{"compound": "TiN", "space_group": "Fm-3m", "system": "free-standing (100) slab, 2.33 nm thick,, 11 atomic layers, 300 K, current along [011]", "method": "RPBE on rescaled r2SCAN geometries", "remark": "not checked against measurements", "ballistic conductance per width G/W at -0.2 eV relative to the Fermi level [G₀/nm]": 33.3, "ballistic conductance per width G/W at -0.1 eV relative to the Fermi level [G₀/nm]": 34.9, "ballistic conductance per width G/W at +0.1 eV relative to the Fermi level [G₀/nm]": 36.6, "ballistic conductance per width G/W at +0.2 eV relative to the Fermi level [G₀/nm]": 38.2}
{"compound": "Al", "space_group": "Fm-3m", "system": "free-standing (111) slab, 1.15 nm thick,, 5 atomic layers, with 7.3 N atoms/nm² adsorbed in an ordered layer on the top face, 300 K, current along [1-21]", "method": "PBEsol on rescaled r2SCAN geometries", "remark": "not checked against measurements", "width-normalized ballistic conductance [G₀/nm]": 12.7, "area-normalized ballistic conductance [×10¹⁵ S/m²]": 0.848, "ballistic conductance per unit area relative to bulk": 0.566, "σ/σ_bulk (same constant τ)": 0.336, "ballistic conductance ratio G/G_clean (same crystallographic direction)": 0.600}